Computed values

ordered La<sub>3</sub>NSe<sub>1.5</sub>S<sub>0.5</sub> [C2] by DFT-r2SCAN => E<sub>f</sub> -2.0 eV per atom
Ta<sub>3</sub>Si [I4/mmm] by vdW-DF-cx => DOS near E<sub>F</sub> (about ±0.2 eV) 0.977 states/eV per atom
Pb3CdSnS5 [R3m], +1% uniaxial strain along [0001] by r2SCAN+rVV10 => calculated band gap E<sub>g</sub> 0.4 eV
ordered CsGaSe<sub>0.5</sub>Te<sub>1.5</sub> [C2] by r2SCAN+D3(BJ)+SOC => E<sub>f</sub> -0.9 eV per atom